Simulation summary

ordered VW₀.₅Mo₀.₅S₄ [P6̄m2, No. 187] by rev-vdW-DF2 → atomic volume 17.5 Å3/atom